Crystal  Symmetry  Method  Volume per atom [Å3/atom]
LiGdHg2Cd12S16  Cm  r2SCAN+rVV10  25
LaCeNiCu2  Cmcm  GGA-PBEsol  20
Mg3Ge3V2O12  R3  r2SCAN+U  10
Ba3HfTi2N6  Cmce  r²SCAN  19